Calculated properties

According to r2SCAN on r2SCAN+rVV10 geometries, a surface O atom (bonded to O and 3 Zr; 2.7 Å below the adsorbate-free surface's top heavy atom) beside reacted XeF2 (split into Xe (with no bond to the surface) and 2 × F (on Zr)) on monoclinic ZrO2(-111) hydroxylated to 4.5 bridged OH groups/nm² (0.75 nm⁻² coverage) (remark: other products may be lower) has a ground-state q_Bader(O) of -0.76 e and a Bader charge of O with the core hole (hole charge included) of -0.46 e.

According to r2SCAN on r2SCAN+rVV10 geometries, a surface O atom (bonded to 2 Hf, and to Hf of the adsorbate; 0.6 Å below the adsorbate-free surface's top heavy atom) beside the adsorbed product of the step O-H* + O-Hf(OH)3* → (O)2Hf(OH)2* + H2O (earlier: HfCl4 binds at O-H and loses Cl as HCl, then H2O replaces the grafted group's Cl with OH, releasing HCl (three times)) on OH-terminated m-HfO2(-111) (terminal OH: 2.3 nm⁻², bridging OH: 2.3 nm⁻²) (0.76 nm⁻² coverage) (remark: the product may have lower forms) has a ground-state q_Bader(O) of -1.27 e and a Bader charge of O with the core hole (hole charge included) of -0.76 e.